Simulation summary

compound; symmetry; system; functional; remark; ²⁷Al quadrupolar coupling constant [MHz]; ∫(ρ↑ − ρ↓) dV over the atom's Voronoi cell [electrons]
wurtzite AlN; P63mc; interstitial N, charge +1, spin 1, about Cs symmetry, nucleus: Al with 4 N at 1.85 to 1.92 Å, 1.92 Å from the atom with the most spin; PBEsol on HSE06 geometries; -; 14.0; 0.039
alpha-Al2O3; R-3c; interstitial H, charge 0, spin 1/2, about S6 symmetry, nucleus: Al with 6 O at 1.85 to 1.97 Å, 3.66 Å from the atom with the most spin, mean of 6 alike; r2SCAN on HSE06 geometries; this charge is never the stable one; 2.06; 0.002